Formula, Symmetry, Case, Method, Largest shift of a host atom [Å]
Bi2Pb2S3Po2, No. 164, "neutral polonium self-interstitial, 36-atom cell", r²SCAN+rVV10, 0.552